Computed values

Q: What does r²SCAN+rVV10 give for the band of the symmetric C-H stretch of CH3 bonded to C (one mode per cell) at the reacting site after the step O-H* + Ru(EtCp)(dmpd) → O-Ru(EtCp)* + Hdmpd (dmpd = 2,4-dimethylpentadienyl) on (101)-oriented alpha-cristobalite SiO2 with 4.9 Q3 Si-OH surface sites per nm² (cell area 1.6 nm²) (remark: such values missed their lab check in r2SCAN+rVV10; the product may have lower forms)?
A: The ω_harm is 3021 cm⁻¹, the anharmonic frequency (Morse estimate) is 2892 cm⁻¹ and the vibrational wavenumber in the harmonic approximation with hydrogen exchanged for deuterium is 2170 cm⁻¹.

Task: estimate the r²SCAN+rVV10 result for the band of the Si-H stretch of SiH bonded to three Si (2 modes per cell) at the reacting site after the step H* + H* → H2(g) (with one atom from each of two neighbouring top atoms that aren't dimerised (SiH-H and SiH-H); each site atom also has an outer H) on H/Si(001)-(2×1) (cell area 2.4 nm²) (remark: the product may have lower forms).
Answer: intensity-weighted band centre (harmonic) 2153 cm⁻¹, anharmonic frequency (Morse estimate) 2073 cm⁻¹ and vibrational wavenumber in the harmonic approximation with hydrogen exchanged for deuterium 1549 cm⁻¹